r2SCAN run on hexagonal SmPd2Ga3 [P6/mmm, no. 191] (remark: 4f moments left out) finished: net moment = 0.00 μB per atom
r²SCAN+U run on TaWO5 [C2/c] finished: net moment = 0.00 μB per atom
optB86b-vdW run on Ag2CO3 [P21/m] finished: net moment = 0.00 μB per atom
r²SCAN+U run on Na3CaFeO4 [P-1] finished: net moment = 0.00 μB per atom
r²SCAN+U run on 4H-BaMnO3 [P6_3/mmc, no. 194] finished: net moment = 0.00 μB per atom
r2SCAN run on hexagonal LaMgCu [P-62m, no. 189] finished: net moment = 0.00 μB per atom
r²SCAN+D4 run on rhombohedral SbAs [R3m, no. 160] finished: net moment = 0.00 μB per atom
r2SCAN run on Zr3SnN [Cmcm] finished: net moment = 0.00 μB per atom
revTPSS run on cubic FeCo7 [Im-3m, no. 229] finished: net moment = 1.89 μB per atom
HSE06 run on orthorhombic Y2TiO5 finished: net moment = 0.00 μB per atom
HSE06 run on orthorhombic KPO3 [Pnma, no. 62] finished: net moment = 0.00 μB per atom
PBE0 run on Sc2Ti2O7 [C2/m] finished: net moment = 0.00 μB per atom